DFT results

DFT (r2SCAN) predicts that Ba2Ti7O16 in R-3 has a formation energy of -3.2 eV/atom.

r²SCAN+U predicts that MgV<sub>2</sub>O<sub>5</sub> in No. 63 has a magnetic moment of 0.0 μB/atom.

DFT (r2SCAN) gives La<sub>2</sub>O<sub>2</sub>Se (lanthanum oxyselenide) in No. 194 (temperature: 600 K) a lattice thermal conductivity of 4.2 W/(m K), an isotopically pure lattice thermal conductivity of 4.3 W/(m K), a lattice thermal conductivity in 100 nm grains of 3.2 W/(m K), a lattice thermal diffusivity of 2.2 mm²/s, an isochoric heat capacity of 1.92 MJ/(m³ K) and a heat capacity weighted anharmonic linewidth percent of frequency of 3.9.

r²SCAN+rVV10 gives BiInTe in No. 62 (remark: without LO-TO splitting) a highest zone-center phonon of 178 cm-1.